Ta8Au (space group I4/mmm), no spin | r²SCAN | volume 17.9 Å³ per atom
GaO (space group P-6m2) | r²SCAN | electronic permittivity by r2SCAN 4.86
GeSi3 (space group R-3m) | HSE | calculated least direct gap 0.96 eV | calculated band gap with spin-orbit coupling 0.92 eV
trigonal In$_{7}$AlAs$_{8}$ (space group P3m1, #156) | r²SCAN+rVV10 | volume 27.4 Å³ per atom
trirutile ZnTa$_{2}$O$_{6}$ | a fit to the RPA's screening (on r²SCAN's bands) | inverse range of the screening 1.41 Å⁻¹
trirutile-type Al$_{2}$TeO$_{6}$(1 1 0) | r²SCAN+rVV10 | semilocal ionisation energy 8.47 eV | semilocal electron affinity 5.37 eV
cubic Mn$_{5}$O$_{8}$(1 0 0) (space group P4$_{3}$32, #212) | r²SCAN+U | surface energy 1.05 J/m²
monoclinic Al$_{8}$SnO$_{14}$ (space group C2/m, #12) | r²SCAN | volume 10.0 Å³ per atom
orthorhombic SrLaNiSn (space group Pnma, #62) | r²SCAN | shear modulus 20 GPa | Young's modulus 50 GPa
tetragonal MgAl$_{6}$SiAs$_{8}$(0 0 1) (space group P$\bar{4}$2m, #111) | r²SCAN | surface energy 1.01 J/m²
hexagonal ZrPb$_{2}$(11$\bar{2}$1) (space group P6$_{2}$22, #180) | r²SCAN | surface energy 0.86 J/m²
orthorhombic NH$_{4}$AgZn$_{2}$F$_{6}$ (space group Pmn2$_{1}$, #31) | r²SCAN | density 4.70 g/cm³ | energy above competing phases 32 meV/atom | cohesive energy 3.46 eV/atom
monoclinic Hf$_{9}$N$_{10}$ (space group P2/m, #10) | r²SCAN | volume 12.1 Å³ per atom
rhombohedral YTi$_{6}$S$_{13}$Cl(0001) (space group R3, #146) | r²SCAN+rVV10 | surface energy 0.11 J/m²
tetragonal Cr$_{2}$Al (space group I4/mmm, #139) | r²SCAN | formation energy -0.15 eV per atom [measured: formation enthalpy = -32.7 kJ/mol (C11)]
Tl4SiCS6 (space group P-1) | r²SCAN+rVV10 | volume 24.9 Å³ per atom
triclinic Ca$_{12}$Gd$_{5}$AlTa$_{6}$O$_{36}$ (space group P$\bar{1}$, #2) | r²SCAN (remark: the magnetic order is undecided) | net magnetic moment 0.58 μB per atom
trigonal Sc$_{2}$TiC$_{2}$(0001) (space group P$\bar{3}$m1, #164) | r²SCAN | work function 3.80 eV
cubic NaZr$_{3}$N$_{3}$H (space group Pm$\bar{3}$m, #221) | r²SCAN | volume 11.9 Å³ per atom
cubic V$_{7}$Te (space group F4$_{1}$32, #210) | r²SCAN | net magnetic moment 0.00 μB per atom
trigonal Mg$_{2}$Al$_{2}$S$_{5}$ (space group P$\bar{3}$m1, #164) | HSE | formation energy -1.38 eV per atom
rhombohedral La$_{4}$IrCu$_{2}$Si$_{3}$HCl (space group R3m, #160) | GGA-PBEsol | density 6.87 g/cm³ | energy above competing phases -7 meV/atom | states at Fermi level 0.52 per eV per atom
orthorhombic Cu$_{5}$TeS$_{2}$ (space group Cmc2$_{1}$, #36) | r²SCAN | volume 17.8 Å³ per atom
monoclinic Al$_{2}$Te$_{3}$ (space group P2$_{1}$/c, #14) | r²SCAN+D4 | formation energy -0.53 eV per atom [measured: Al2Te3 (phase not stated): formation enthalpy = -78 kcal/mol (298 K, combustion microbomb calorimetry)]
trigonal NaZr$_{2}$S$_{3}$(0001) (space group P$\bar{3}$m1, #164) | r²SCAN | surface energy 0.57 J/m²
V3W2Re2Os2Al (space group I4/mmm), (114) surface | r²SCAN | surface energy 3.63 J/m²
Cs2Be17NiHf18Te18 (space group C2) | r²SCAN+rVV10 | density 7.15 g/cm³ | cohesive energy 4.92 eV/atom | states at Fermi level 0.247 per eV per atom
tetragonal Th$_{2}$Pt$_{2}$PbSn (space group P$\bar{4}$m2, #115) | HSE | calculated least direct gap 1.04 eV | calculated band gap with spin-orbit coupling 0.75 eV
cubic Ac$_{3}$SnC(2 1 0) (space group Pm$\bar{3}$m, #221) | r²SCAN+rVV10 (remark: perhaps lowered by a distortion) | surface energy 0.90 J/m²
hexagonal TaS$_{2}$ (space group P6$_{3}$/mmc, #194) | r²SCAN | bulk modulus 40 GPa
cubic perovskite BaVO$_{3}$ | HSE | calculated least direct gap 1.81 eV
SrRuO4 (space group I41/amd) | r²SCAN | volume 16.6 Å³ per atom